| Crystal | Symmetry | Case | Method | Calculated band gap [eV] |
|---|---|---|---|---|
| cubic Ba4Ga6O13 | I-43m | - | hybrid DFT (HSE06) | 3.99 |
| rhombohedral PdAlO2 | R-3m | - | DFT (r2SCAN) | 0.00 |
| hexagonal CsTh6Zn2Al7Si7As2 | P-6m2 | no spin | DFT (r2SCAN) | 0.00 |
| triclinic TiNi15Cu14H16 | P1 | - | hybrid DFT (HSE06) | 0.00 |
| monoclinic Y5Al12GeN18 | Pm | no spin | r2SCANh | 2.39 |
| trigonal Li2HfN2 | P-3m1 | - | hybrid DFT (HSE06) | 2.93 |
| monoclinic ordered Hf0.5Zr0.5O2 | P21/c | - | hybrid DFT (HSE06) | 5.49 |
| orthorhombic Ac3AlSe6 | Cmc21 | - | DD-r2SCANH with spin-orbit coupling | 3.40 |